| formula | case | functional | remark | initial-state Zn 2p binding-energy shift caused by the defect (one atom 3.4 Å from the defect's centre, the higher in value of 2 sorts there) [eV] | initial-state O 1s binding-energy shift caused by the defect (one atom 3.5 Å from the defect's centre, the lower in value of 2 sorts there) [eV] | initial-state O 1s binding-energy shift caused by the defect (mean over 2 atoms 3.5 Å from the defect's centre, the higher in value of 2 sorts there) [eV] | initial-state O 1s binding-energy shift caused by the defect (one atom 3.6 Å from the defect's centre) [eV] |
|---|---|---|---|---|---|---|---|
| amorphous InGaZn4O7 capped with amorphous HfO2 | O vacancy (charge +2; 5.5 Å into the amorphous InGaZn4O7 from the interface; nearest its centre are Zn at 2.2 Å, In at 2.4 Å and O at 2.5 Å) in a stack | PBEsol on HSE06 geometries | atoms' shifts narrowly missed their lab check; one small model of the interface; includes a wider rearrangement of the stack | 0.54 | 0.13 | 0.39 | 0.75 |